First-principles data

a Wulff-shaped particle of α-PbO2-type (Pbcn) TiO2, bare, from bulk and surface energies alone by r2SCAN on r2SCAN+rVV10 geometries (remark: the same calculation in r2SCAN+rVV10 missed its lab check; probably wrong, as the bulk phases come out in the wrong order) => equivalent sphere diameter above which it is more stable than the rutile (P42/mnm) phase (at that phase's density) 32 nm